With r2SCAN+U, we obtain for ScMnCdHoO6 (P-1, #2) a cell volume per atom of 11.2 A^3/atom.